Simulation summary

Zn at the Σ5 (310)[001] symmetric tilt grain boundary in fcc Cu, substituting on the most open Cu site, one solute atom per 0.81 nm² by r2SCAN (remark: this method missed its lab check) → segregation energy ΔE<sub>seg</sub> from a bulk Cu substitutional site (negative if bound) -0.18 eV